Relaxed structures from a DFT study of these cases:
- a 2-atom Re cluster on Ta(110)
- a single Re adatom on Ta(110)
- a 3-atom Re cluster on Ta(110)
- a 4-atom Re cluster on Ta(110)
- a 5-atom Re cluster on Ta(110)
- a 6-atom Re cluster on Ta(110)

They can include metastable forms and reference structures, such as a clean host or a free molecule. Learned potentials proposed many of the starting structures, and made any amorphous part.

A slab (Re3Ta96), relaxed in RPBE with the first 48 atoms held:
99
Lattice="11.5673 -8.1793 0 7.7115 10.9058 0 0 0 25.8483" pbc="T T F"
Ta 7.712 -5.453 2.027
Ta 10.603 -5.452 2.027
Ta 3.856 -2.727 2.027
Ta 6.748 -2.727 2.027
Ta 9.64 -2.727 2.027
Ta 12.531 -2.727 2.027
Ta 0 0 2.027
Ta 2.892 0 2.027
Ta 5.784 0 2.027
Ta 8.676 0 2.027
Ta 11.567 0 2.027
Ta 14.459 0 2.027
Ta 1.928 2.727 2.027
Ta 4.82 2.727 2.027
Ta 7.712 2.727 2.027
Ta 10.603 2.727 2.027
Ta 13.495 2.727 2.027
Ta 16.387 2.727 2.027
Ta 3.856 5.452 2.027
Ta 6.748 5.452 2.027
Ta 9.64 5.452 2.027
Ta 12.531 5.452 2.027
Ta 5.784 8.179 2.027
Ta 8.676 8.179 2.027
Ta 9.64 -6.816 4.388
Ta 5.784 -4.09 4.388
Ta 8.676 -4.09 4.388
Ta 11.567 -4.09 4.388
Ta 1.928 -1.363 4.388
Ta 4.82 -1.363 4.388
Ta 7.712 -1.363 4.388
Ta 10.603 -1.363 4.388
Ta 13.495 -1.363 4.388
Ta 0.964 1.363 4.388
Ta 3.856 1.363 4.388
Ta 6.748 1.363 4.388
Ta 9.64 1.363 4.388
Ta 12.531 1.363 4.388
Ta 15.423 1.363 4.388
Ta 2.892 4.09 4.388
Ta 5.784 4.09 4.388
Ta 8.676 4.09 4.388
Ta 11.567 4.09 4.388
Ta 14.459 4.09 4.388
Ta 4.82 6.816 4.388
Ta 7.712 6.816 4.388
Ta 10.603 6.816 4.388
Ta 6.748 9.542 4.388
Ta 7.713 -5.45 6.679
Ta 10.607 -5.452 6.688
Ta 6.747 -2.723 6.688
Ta 9.663 -2.693 6.711
Ta 12.546 -2.71 6.722
Ta 15.415 -2.732 6.732
Ta 5.771 -0.005 6.749
Ta 8.687 0.019 6.722
Ta 11.572 0.006 6.724
Ta 14.462 0.008 6.728
Ta 1.928 2.712 6.749
Ta 4.814 2.719 6.745
Ta 7.709 2.717 6.732
Ta 10.61 2.732 6.728
Ta 13.489 2.718 6.729
Ta 16.375 2.7 6.713
Ta 6.744 5.448 6.715
Ta 12.511 5.432 6.713
Ta 9.637 5.457 6.736
Ta 5.789 8.179 6.736
Ta 8.676 8.18 6.75
Ta 3.851 -2.722 6.782
Ta 0.006 -0.003 6.782
Ta 2.889 -0.005 6.786
Ta 11.573 -4.088 9.018
Ta 8.722 -4.024 9.024
Ta 7.712 -1.358 9.019
Ta 16.367 -1.367 8.989
Ta 10.639 -1.312 9.015
Ta 13.511 -1.347 8.996
Ta 15.441 1.348 9.01
Ta 6.702 1.374 9.001
Ta 9.65 1.384 8.996
Ta 12.523 1.352 8.995
Ta 17.343 4.034 9.044
Ta 2.918 4.051 9.001
Ta 5.791 4.1 8.988
Ta 8.678 4.069 8.99
Ta 11.547 4.102 9.01
Ta 14.48 4.118 9.043
Ta 7.689 6.784 8.982
Ta 10.525 6.83 9.028
Ta 13.445 6.79 9.044
Ta 6.786 9.473 9.027
Ta 9.637 9.539 9.036
Ta 12.534 -6.801 9.109
Ta 4.833 -1.355 9.109
Ta 3.86 1.369 9.05
Re 10.401 -5.423 10.885
Re 7.838 -5.268 10.947
Re 6.839 -2.904 10.885

A slab (Re3Ta96), relaxed in PBEsol with the first 48 atoms held:
99
Lattice="11.3674 -8.038 0 7.5783 10.7173 0 0 0 25.4016" pbc="T T F"
Ta 7.579 -5.358 1.992
Ta 10.42 -5.358 1.992
Ta 3.789 -2.68 1.992
Ta 6.631 -2.68 1.992
Ta 9.473 -2.68 1.992
Ta 12.314 -2.68 1.992
Ta 0 0 1.992
Ta 2.842 0 1.992
Ta 5.684 0 1.992
Ta 8.526 0 1.992
Ta 11.367 0 1.992
Ta 14.209 0 1.992
Ta 1.895 2.68 1.992
Ta 4.737 2.68 1.992
Ta 7.579 2.68 1.992
Ta 10.42 2.68 1.992
Ta 13.262 2.68 1.992
Ta 16.104 2.68 1.992
Ta 3.789 5.358 1.992
Ta 6.631 5.358 1.992
Ta 9.473 5.358 1.992
Ta 12.314 5.358 1.992
Ta 5.684 8.038 1.992
Ta 8.526 8.038 1.992
Ta 9.473 -6.698 4.312
Ta 5.684 -4.019 4.312
Ta 8.526 -4.019 4.312
Ta 11.367 -4.019 4.312
Ta 1.895 -1.34 4.312
Ta 4.737 -1.34 4.312
Ta 7.579 -1.34 4.312
Ta 10.42 -1.34 4.312
Ta 13.262 -1.34 4.312
Ta 0.947 1.34 4.312
Ta 3.789 1.34 4.312
Ta 6.631 1.34 4.312
Ta 9.473 1.34 4.312
Ta 12.314 1.34 4.312
Ta 15.156 1.34 4.312
Ta 2.842 4.019 4.312
Ta 5.684 4.019 4.312
Ta 8.526 4.019 4.312
Ta 11.367 4.019 4.312
Ta 14.209 4.019 4.312
Ta 4.737 6.698 4.312
Ta 7.579 6.698 4.312
Ta 10.42 6.698 4.312
Ta 6.631 9.378 4.312
Ta 7.582 -5.354 6.561
Ta 10.425 -5.36 6.571
Ta 6.628 -2.675 6.571
Ta 12.329 -2.664 6.605
Ta 15.148 -2.686 6.612
Ta 9.496 -2.646 6.593
Ta 5.668 -0.005 6.63
Ta 8.535 0.018 6.605
Ta 11.37 0.004 6.604
Ta 14.212 0.009 6.607
Ta 1.895 2.663 6.63
Ta 4.732 2.673 6.625
Ta 7.575 2.669 6.612
Ta 10.427 2.685 6.607
Ta 13.257 2.672 6.612
Ta 16.094 2.653 6.598
Ta 12.293 5.341 6.598
Ta 6.628 5.354 6.598
Ta 9.47 5.364 6.617
Ta 5.689 8.037 6.617
Ta 8.525 8.038 6.63
Ta 3.783 -2.672 6.664
Ta 0.009 -0.003 6.664
Ta 2.838 -0.005 6.672
Ta 13.276 -1.322 8.847
Ta 16.083 -1.344 8.836
Ta 12.308 1.331 8.844
Ta 9.484 1.359 8.847
Ta 5.691 4.029 8.839
Ta 8.528 3.998 8.836
Ta 7.558 6.669 8.833
Ta 8.574 -3.951 8.856
Ta 11.381 -4.012 8.861
Ta 7.58 -1.324 8.861
Ta 10.455 -1.29 8.869
Ta 3.794 1.347 8.9
Ta 15.172 1.323 8.865
Ta 6.585 1.352 8.853
Ta 2.869 3.98 8.853
Ta 11.346 4.028 8.865
Ta 14.224 4.04 8.885
Ta 17.039 3.959 8.883
Ta 10.342 6.713 8.877
Ta 13.209 6.667 8.883
Ta 6.671 9.309 8.877
Ta 9.467 9.37 8.89
Ta 12.319 -6.686 8.96
Ta 4.746 -1.331 8.96
Re 10.219 -5.325 10.699
Re 6.73 -2.858 10.698
Re 7.702 -5.183 10.757

A slab (Re4Ta96), relaxed in r2SCAN+rVV10 with the first 48 atoms held:
100
Lattice="11.4114 -8.0691 0 7.6076 10.7588 0 0 0 25.5" pbc="T T F"
Ta 7.608 -5.379 2
Ta 10.46 -5.379 2
Ta 3.804 -2.69 2
Ta 6.657 -2.69 2
Ta 9.51 -2.69 2
Ta 12.362 -2.69 2
Ta 0 0 2
Ta 2.853 0 2
Ta 5.706 0 2
Ta 8.559 0 2
Ta 11.411 0 2
Ta 14.264 0 2
Ta 1.902 2.69 2
Ta 4.755 2.69 2
Ta 7.608 2.69 2
Ta 10.46 2.69 2
Ta 13.313 2.69 2
Ta 16.166 2.69 2
Ta 3.804 5.379 2
Ta 6.657 5.379 2
Ta 9.51 5.379 2
Ta 12.362 5.379 2
Ta 5.706 8.069 2
Ta 8.559 8.069 2
Ta 9.51 -6.724 4.329
Ta 5.706 -4.035 4.329
Ta 8.559 -4.035 4.329
Ta 11.411 -4.035 4.329
Ta 1.902 -1.345 4.329
Ta 4.755 -1.345 4.329
Ta 7.608 -1.345 4.329
Ta 10.46 -1.345 4.329
Ta 13.313 -1.345 4.329
Ta 0.951 1.345 4.329
Ta 3.804 1.345 4.329
Ta 6.657 1.345 4.329
Ta 9.51 1.345 4.329
Ta 12.362 1.345 4.329
Ta 15.215 1.345 4.329
Ta 2.853 4.035 4.329
Ta 5.706 4.035 4.329
Ta 8.559 4.035 4.329
Ta 11.411 4.035 4.329
Ta 14.264 4.035 4.329
Ta 4.755 6.724 4.329
Ta 7.608 6.724 4.329
Ta 10.46 6.724 4.329
Ta 6.657 9.414 4.329
Ta 10.479 -5.392 6.6
Ta 6.638 -2.677 6.6
Ta 9.528 -2.663 6.554
Ta 15.209 -2.691 6.639
Ta 11.423 0.016 6.636
Ta 14.258 0.004 6.645
Ta 17.117 0.007 6.639
Ta 7.608 2.683 6.639
Ta 10.466 2.686 6.646
Ta 13.302 2.674 6.636
Ta 6.657 5.38 6.622
Ta 9.516 5.381 6.64
Ta 15.197 5.353 6.554
Ta 12.378 -2.684 6.651
Ta 2.853 0 6.682
Ta 5.697 0.009 6.672
Ta 8.558 0.017 6.651
Ta 1.914 2.684 6.672
Ta 4.753 2.687 6.654
Ta 16.167 2.673 6.651
Ta 12.346 5.374 6.651
Ta 8.56 8.072 6.654
Ta 11.4 8.075 6.672
Ta 7.617 10.749 6.672
Ta 8.559 -4.035 8.714
Ta 13.343 -1.359 8.922
Ta 10.488 -1.307 8.929
Ta 16.145 -1.33 8.877
Ta 12.362 1.345 8.906
Ta 15.239 1.322 8.923
Ta 3.815 1.361 8.944
Ta 6.618 1.392 8.908
Ta 9.486 1.368 8.923
Ta 2.91 4.014 8.908
Ta 8.579 4.02 8.877
Ta 11.382 4.049 8.923
Ta 14.237 3.996 8.929
Ta 5.726 4.064 8.869
Ta 7.587 6.695 8.869
Ta 10.403 6.745 8.908
Ta 6.696 9.367 8.908
Ta 9.498 9.398 8.945
Ta 9.528 -6.726 8.957
Ta 11.419 -4.051 8.957
Ta 5.698 -4.018 8.957
Ta 4.71 -1.313 8.959
Ta 7.59 -1.343 8.957
Ta 0.996 1.313 8.959
Re 7.742 -5.189 10.73
Re 9.375 -2.88 10.73
Re 10.295 -5.262 10.882
Re 6.823 -2.807 10.883

A slab (Re4Ta96, net moment 0.5 μB), relaxed in r2SCAN+rVV10 with the first 48 atoms held:
100
Lattice="11.4114 -8.0691 0 7.6076 10.7588 0 0 0 25.5" pbc="T T F"
Ta 7.608 -5.379 2
Ta 10.46 -5.379 2
Ta 3.804 -2.69 2
Ta 6.657 -2.69 2
Ta 9.51 -2.69 2
Ta 12.362 -2.69 2
Ta 0 0 2
Ta 2.853 0 2
Ta 5.706 0 2
Ta 8.559 0 2
Ta 11.411 0 2
Ta 14.264 0 2
Ta 1.902 2.69 2
Ta 4.755 2.69 2
Ta 7.608 2.69 2
Ta 10.46 2.69 2
Ta 13.313 2.69 2
Ta 16.166 2.69 2
Ta 3.804 5.379 2
Ta 6.657 5.379 2
Ta 9.51 5.379 2
Ta 12.362 5.379 2
Ta 5.706 8.069 2
Ta 8.559 8.069 2
Ta 9.51 -6.724 4.329
Ta 5.706 -4.035 4.329
Ta 8.559 -4.035 4.329
Ta 11.411 -4.035 4.329
Ta 1.902 -1.345 4.329
Ta 4.755 -1.345 4.329
Ta 7.608 -1.345 4.329
Ta 10.46 -1.345 4.329
Ta 13.313 -1.345 4.329
Ta 0.951 1.345 4.329
Ta 3.804 1.345 4.329
Ta 6.657 1.345 4.329
Ta 9.51 1.345 4.329
Ta 12.362 1.345 4.329
Ta 15.215 1.345 4.329
Ta 2.853 4.035 4.329
Ta 5.706 4.035 4.329
Ta 8.559 4.035 4.329
Ta 11.411 4.035 4.329
Ta 14.264 4.035 4.329
Ta 4.755 6.724 4.329
Ta 7.608 6.724 4.329
Ta 10.46 6.724 4.329
Ta 6.657 9.414 4.329
Ta 7.593 -5.369 6.639
Ta 10.442 -5.404 6.623
Ta 3.804 -2.69 6.625
Ta 6.653 -2.683 6.635
Ta 9.47 -2.697 6.636
Ta 12.325 -2.749 6.557
Ta 0.015 -0.01 6.65
Ta 2.859 0.003 6.631
Ta 5.711 0.008 6.647
Ta 11.408 0.002 6.613
Ta 14.308 0.055 6.557
Ta 13.307 2.73 6.636
Ta 16.183 2.715 6.623
Ta 9.504 5.372 6.647
Ta 12.355 5.38 6.636
Ta 8.558 8.062 6.631
Ta 8.556 -0.006 6.678
Ta 1.921 2.678 6.664
Ta 4.753 2.695 6.674
Ta 7.612 2.687 6.683
Ta 10.466 2.694 6.678
Ta 3.809 5.376 6.66
Ta 6.652 5.38 6.674
Ta 5.723 8.055 6.664
Ta 13.316 -1.347 8.668
Ta 9.508 -6.723 8.914
Ta 11.319 -4.224 8.899
Ta 5.696 -4.028 8.884
Ta 8.471 -4.005 8.914
Ta 4.748 -1.367 8.877
Ta 1.905 -1.347 8.875
Ta 7.541 -1.313 8.931
Ta 1.015 1.28 8.92
Ta 3.817 1.31 8.905
Ta 6.609 1.349 8.922
Ta 15.363 1.496 8.899
Ta 5.745 4.007 8.94
Ta 8.539 4.078 8.922
Ta 11.36 4.087 8.931
Ta 14.207 4.107 8.914
Ta 7.646 6.724 8.905
Ta 10.48 6.738 8.877
Ta 6.739 9.376 8.92
Ta 10.424 -1.388 9.001
Ta 9.454 1.384 9.002
Ta 12.391 1.393 9.001
Ta 2.853 4.009 8.979
Ta 4.779 6.733 8.979
Re 12.277 -2.514 10.576
Re 14.07 0.022 10.576
Re 11.179 0.164 10.892
Re 12.716 -0.922 12.309

A slab (Re4Ta96), relaxed in RPBE with the first 48 atoms held:
100
Lattice="11.5673 -8.1793 0 7.7115 10.9058 0 0 0 25.8483" pbc="T T F"
Ta 7.712 -5.453 2.027
Ta 10.603 -5.452 2.027
Ta 3.856 -2.727 2.027
Ta 6.748 -2.727 2.027
Ta 9.64 -2.727 2.027
Ta 12.531 -2.727 2.027
Ta 0 0 2.027
Ta 2.892 0 2.027
Ta 5.784 0 2.027
Ta 8.676 0 2.027
Ta 11.567 0 2.027
Ta 14.459 0 2.027
Ta 1.928 2.727 2.027
Ta 4.82 2.727 2.027
Ta 7.712 2.727 2.027
Ta 10.603 2.727 2.027
Ta 13.495 2.727 2.027
Ta 16.387 2.727 2.027
Ta 3.856 5.452 2.027
Ta 6.748 5.452 2.027
Ta 9.64 5.452 2.027
Ta 12.531 5.452 2.027
Ta 5.784 8.179 2.027
Ta 8.676 8.179 2.027
Ta 9.64 -6.816 4.388
Ta 5.784 -4.09 4.388
Ta 8.676 -4.09 4.388
Ta 11.567 -4.09 4.388
Ta 1.928 -1.363 4.388
Ta 4.82 -1.363 4.388
Ta 7.712 -1.363 4.388
Ta 10.603 -1.363 4.388
Ta 13.495 -1.363 4.388
Ta 0.964 1.363 4.388
Ta 3.856 1.363 4.388
Ta 6.748 1.363 4.388
Ta 9.64 1.363 4.388
Ta 12.531 1.363 4.388
Ta 15.423 1.363 4.388
Ta 2.892 4.09 4.388
Ta 5.784 4.09 4.388
Ta 8.676 4.09 4.388
Ta 11.567 4.09 4.388
Ta 14.459 4.09 4.388
Ta 4.82 6.816 4.388
Ta 7.712 6.816 4.388
Ta 10.603 6.816 4.388
Ta 6.748 9.542 4.388
Ta 9.66 -2.697 6.646
Ta 15.402 5.423 6.646
Ta 10.617 -5.463 6.698
Ta 6.734 -2.717 6.698
Ta 12.548 -2.72 6.741
Ta 15.418 -2.729 6.733
Ta 8.676 0.017 6.741
Ta 11.579 0.017 6.73
Ta 14.455 0.003 6.737
Ta 17.351 0.006 6.733
Ta 4.818 2.723 6.747
Ta 7.711 2.72 6.733
Ta 10.608 2.723 6.737
Ta 13.484 2.71 6.73
Ta 16.387 2.709 6.741
Ta 12.515 5.447 6.741
Ta 6.748 5.453 6.715
Ta 9.645 5.455 6.733
Ta 8.678 8.182 6.747
Ta 3.847 -2.721 6.766
Ta 0.008 -0.006 6.766
Ta 2.892 0 6.773
Ta 5.776 0.006 6.766
Ta 1.937 2.721 6.766
Ta 8.676 -4.09 8.84
Ta 13.523 -1.378 9.023
Ta 16.371 -1.352 8.99
Ta 15.446 1.341 9.023
Ta 3.862 1.372 9.048
Ta 6.71 1.403 9.016
Ta 9.617 1.385 9.023
Ta 12.531 1.363 9.017
Ta 2.942 4.068 9.016
Ta 5.802 4.115 8.983
Ta 8.692 4.078 8.991
Ta 11.539 4.104 9.023
Ta 7.693 6.79 8.983
Ta 10.553 6.838 9.016
Ta 6.785 9.502 9.016
Ta 9.634 9.534 9.048
Ta 9.653 -6.814 9.084
Ta 5.781 -4.076 9.084
Ta 11.57 -4.104 9.084
Ta 7.698 -1.366 9.084
Ta 4.784 -1.338 9.074
Ta 10.626 -1.331 9.051
Ta 1 1.338 9.074
Ta 14.437 4.057 9.051
Re 7.847 -5.261 10.882
Re 9.504 -2.918 10.882
Re 10.421 -5.324 11.04
Re 6.93 -2.855 11.04

A slab (Re4Ta96), relaxed in PBEsol with the first 48 atoms held:
100
Lattice="11.3674 -8.038 0 7.5783 10.7173 0 0 0 25.4016" pbc="T T F"
Ta 7.579 -5.358 1.992
Ta 10.42 -5.358 1.992
Ta 3.789 -2.68 1.992
Ta 6.631 -2.68 1.992
Ta 9.473 -2.68 1.992
Ta 12.314 -2.68 1.992
Ta 0 0 1.992
Ta 2.842 0 1.992
Ta 5.684 0 1.992
Ta 8.526 0 1.992
Ta 11.367 0 1.992
Ta 14.209 0 1.992
Ta 1.895 2.68 1.992
Ta 4.737 2.68 1.992
Ta 7.579 2.68 1.992
Ta 10.42 2.68 1.992
Ta 13.262 2.68 1.992
Ta 16.104 2.68 1.992
Ta 3.789 5.358 1.992
Ta 6.631 5.358 1.992
Ta 9.473 5.358 1.992
Ta 12.314 5.358 1.992
Ta 5.684 8.038 1.992
Ta 8.526 8.038 1.992
Ta 9.473 -6.698 4.312
Ta 5.684 -4.019 4.312
Ta 8.526 -4.019 4.312
Ta 11.367 -4.019 4.312
Ta 1.895 -1.34 4.312
Ta 4.737 -1.34 4.312
Ta 7.579 -1.34 4.312
Ta 10.42 -1.34 4.312
Ta 13.262 -1.34 4.312
Ta 0.947 1.34 4.312
Ta 3.789 1.34 4.312
Ta 6.631 1.34 4.312
Ta 9.473 1.34 4.312
Ta 12.314 1.34 4.312
Ta 15.156 1.34 4.312
Ta 2.842 4.019 4.312
Ta 5.684 4.019 4.312
Ta 8.526 4.019 4.312
Ta 11.367 4.019 4.312
Ta 14.209 4.019 4.312
Ta 4.737 6.698 4.312
Ta 7.579 6.698 4.312
Ta 10.42 6.698 4.312
Ta 6.631 9.378 4.312
Ta 9.492 -2.652 6.533
Ta 15.137 5.331 6.533
Ta 10.441 -5.373 6.58
Ta 3.778 -2.671 6.649
Ta 6.61 -2.665 6.58
Ta 12.332 -2.676 6.624
Ta 15.151 -2.682 6.613
Ta 0.011 -0.008 6.649
Ta 5.673 0.008 6.649
Ta 8.523 0.018 6.624
Ta 11.378 0.016 6.613
Ta 14.204 0.004 6.615
Ta 17.052 0.006 6.613
Ta 1.906 2.671 6.649
Ta 4.735 2.677 6.628
Ta 7.578 2.674 6.613
Ta 10.426 2.676 6.615
Ta 13.251 2.664 6.613
Ta 16.107 2.662 6.624
Ta 6.631 5.359 6.597
Ta 9.478 5.361 6.613
Ta 12.297 5.355 6.624
Ta 8.528 8.041 6.628
Ta 2.842 0 6.657
Ta 8.526 -4.019 8.678
Ta 16.087 -1.328 8.837
Ta 5.701 4.043 8.834
Ta 8.542 4.007 8.837
Ta 7.561 6.675 8.834
Ta 9.485 -6.703 8.922
Ta 5.675 -4.009 8.922
Ta 11.376 -4.029 8.922
Ta 13.289 -1.354 8.874
Ta 4.7 -1.314 8.929
Ta 7.566 -1.335 8.922
Ta 10.447 -1.303 8.897
Ta 0.984 1.314 8.929
Ta 3.797 1.35 8.9
Ta 12.315 1.34 8.871
Ta 15.18 1.319 8.874
Ta 6.592 1.382 8.868
Ta 9.45 1.36 8.874
Ta 2.895 3.997 8.868
Ta 11.341 4.034 8.874
Ta 14.183 3.982 8.897
Ta 10.367 6.721 8.868
Ta 6.67 9.335 8.867
Ta 9.466 9.367 8.9
Re 7.711 -5.171 10.702
Re 9.341 -2.867 10.702
Re 10.246 -5.236 10.849
Re 6.805 -2.803 10.85

A slab (Re4Ta96, net moment 0.4 μB), relaxed in RPBE with the first 48 atoms held:
100
Lattice="11.5673 -8.1793 0 7.7115 10.9058 0 0 0 25.8483" pbc="T T F"
Ta 7.712 -5.453 2.027
Ta 10.603 -5.452 2.027
Ta 3.856 -2.727 2.027
Ta 6.748 -2.727 2.027
Ta 9.64 -2.727 2.027
Ta 12.531 -2.727 2.027
Ta 0 0 2.027
Ta 2.892 0 2.027
Ta 5.784 0 2.027
Ta 8.676 0 2.027
Ta 11.567 0 2.027
Ta 14.459 0 2.027
Ta 1.928 2.727 2.027
Ta 4.82 2.727 2.027
Ta 7.712 2.727 2.027
Ta 10.603 2.727 2.027
Ta 13.495 2.727 2.027
Ta 16.387 2.727 2.027
Ta 3.856 5.452 2.027
Ta 6.748 5.452 2.027
Ta 9.64 5.452 2.027
Ta 12.531 5.452 2.027
Ta 5.784 8.179 2.027
Ta 8.676 8.179 2.027
Ta 9.64 -6.816 4.388
Ta 5.784 -4.09 4.388
Ta 8.676 -4.09 4.388
Ta 11.567 -4.09 4.388
Ta 1.928 -1.363 4.388
Ta 4.82 -1.363 4.388
Ta 7.712 -1.363 4.388
Ta 10.603 -1.363 4.388
Ta 13.495 -1.363 4.388
Ta 0.964 1.363 4.388
Ta 3.856 1.363 4.388
Ta 6.748 1.363 4.388
Ta 9.64 1.363 4.388
Ta 12.531 1.363 4.388
Ta 15.423 1.363 4.388
Ta 2.892 4.09 4.388
Ta 5.784 4.09 4.388
Ta 8.676 4.09 4.388
Ta 11.567 4.09 4.388
Ta 14.459 4.09 4.388
Ta 4.82 6.816 4.388
Ta 7.712 6.816 4.388
Ta 10.603 6.816 4.388
Ta 6.748 9.542 4.388
Ta 12.493 -2.788 6.644
Ta 14.504 0.057 6.644
Ta 10.584 -5.476 6.715
Ta 7.696 -5.442 6.728
Ta 3.857 -2.727 6.717
Ta 6.745 -2.719 6.729
Ta 9.603 -2.734 6.728
Ta 0.014 -0.01 6.74
Ta 2.898 0.003 6.723
Ta 5.79 0.008 6.74
Ta 11.573 -0.004 6.707
Ta 13.49 2.763 6.728
Ta 16.402 2.752 6.715
Ta 9.634 5.444 6.74
Ta 12.523 5.452 6.729
Ta 8.675 8.173 6.723
Ta 8.677 -0.007 6.769
Ta 1.945 2.715 6.757
Ta 4.817 2.731 6.764
Ta 7.716 2.723 6.773
Ta 10.611 2.727 6.769
Ta 3.86 5.45 6.758
Ta 6.742 5.454 6.764
Ta 5.8 8.167 6.757
Ta 13.506 -1.371 8.789
Ta 9.634 -6.812 9.023
Ta 11.48 -4.271 9.02
Ta 5.771 -4.08 8.994
Ta 8.592 -4.063 9.016
Ta 1.934 -1.367 8.984
Ta 4.815 -1.382 8.987
Ta 7.65 -1.331 9.037
Ta 1.021 1.298 9.026
Ta 3.869 1.333 9.011
Ta 6.708 1.369 9.033
Ta 15.564 1.506 9.02
Ta 5.814 4.068 9.04
Ta 8.657 4.125 9.033
Ta 11.517 4.137 9.037
Ta 14.406 4.159 9.016
Ta 7.745 6.814 9.011
Ta 10.62 6.827 8.987
Ta 6.828 9.51 9.026
Ta 10.583 -1.398 9.135
Ta 9.591 1.397 9.107
Ta 12.557 1.394 9.135
Ta 2.882 4.059 9.092
Ta 4.846 6.835 9.093
Re 12.444 -2.527 10.73
Re 14.242 0.016 10.73
Re 11.32 0.175 11.051
Re 12.87 -0.921 12.493

A slab (Re4Ta96), relaxed in PBEsol with the first 48 atoms held:
100
Lattice="11.3674 -8.038 0 7.5783 10.7173 0 0 0 25.4016" pbc="T T F"
Ta 7.579 -5.358 1.992
Ta 10.42 -5.358 1.992
Ta 3.789 -2.68 1.992
Ta 6.631 -2.68 1.992
Ta 9.473 -2.68 1.992
Ta 12.314 -2.68 1.992
Ta 0 0 1.992
Ta 2.842 0 1.992
Ta 5.684 0 1.992
Ta 8.526 0 1.992
Ta 11.367 0 1.992
Ta 14.209 0 1.992
Ta 1.895 2.68 1.992
Ta 4.737 2.68 1.992
Ta 7.579 2.68 1.992
Ta 10.42 2.68 1.992
Ta 13.262 2.68 1.992
Ta 16.104 2.68 1.992
Ta 3.789 5.358 1.992
Ta 6.631 5.358 1.992
Ta 9.473 5.358 1.992
Ta 12.314 5.358 1.992
Ta 5.684 8.038 1.992
Ta 8.526 8.038 1.992
Ta 9.473 -6.698 4.312
Ta 5.684 -4.019 4.312
Ta 8.526 -4.019 4.312
Ta 11.367 -4.019 4.312
Ta 1.895 -1.34 4.312
Ta 4.737 -1.34 4.312
Ta 7.579 -1.34 4.312
Ta 10.42 -1.34 4.312
Ta 13.262 -1.34 4.312
Ta 0.947 1.34 4.312
Ta 3.789 1.34 4.312
Ta 6.631 1.34 4.312
Ta 9.473 1.34 4.312
Ta 12.314 1.34 4.312
Ta 15.156 1.34 4.312
Ta 2.842 4.019 4.312
Ta 5.684 4.019 4.312
Ta 8.526 4.019 4.312
Ta 11.367 4.019 4.312
Ta 14.209 4.019 4.312
Ta 4.737 6.698 4.312
Ta 7.579 6.698 4.312
Ta 10.42 6.698 4.312
Ta 6.631 9.378 4.312
Ta 12.28 -2.738 6.529
Ta 14.253 0.052 6.529
Ta 10.402 -5.381 6.602
Ta 7.566 -5.35 6.609
Ta 3.79 -2.68 6.599
Ta 6.628 -2.672 6.609
Ta 9.436 -2.683 6.609
Ta 0.011 -0.008 6.621
Ta 2.846 0.003 6.604
Ta 5.689 0.009 6.62
Ta 11.366 0.001 6.585
Ta 1.911 2.67 6.637
Ta 4.732 2.684 6.646
Ta 13.253 2.715 6.609
Ta 16.119 2.704 6.601
Ta 3.799 5.352 6.64
Ta 6.625 5.362 6.646
Ta 9.466 5.351 6.621
Ta 12.307 5.36 6.609
Ta 5.698 8.025 6.637
Ta 8.524 8.033 6.604
Ta 8.521 -0.008 6.652
Ta 7.582 2.677 6.658
Ta 10.426 2.686 6.652
Ta 13.272 -1.346 8.632
Ta 5.672 -4.011 8.843
Ta 4.734 -1.356 8.838
Ta 1.901 -1.344 8.835
Ta 10.435 6.707 8.839
Ta 9.468 -6.696 8.873
Ta 11.297 -4.182 8.863
Ta 8.452 -3.995 8.861
Ta 7.513 -1.311 8.89
Ta 1 1.279 8.873
Ta 3.798 1.308 8.862
Ta 6.581 1.346 8.887
Ta 9.399 1.392 8.945
Ta 15.286 1.459 8.862
Ta 2.84 3.988 8.94
Ta 5.71 4 8.89
Ta 8.503 4.064 8.887
Ta 11.318 4.071 8.89
Ta 14.162 4.08 8.862
Ta 4.765 6.711 8.94
Ta 7.611 6.701 8.862
Ta 6.706 9.348 8.873
Ta 10.389 -1.357 8.968
Ta 12.32 1.375 8.968
Re 12.197 -2.456 10.555
Re 13.959 0.037 10.555
Re 11.059 0.218 10.853
Re 12.586 -0.862 12.289
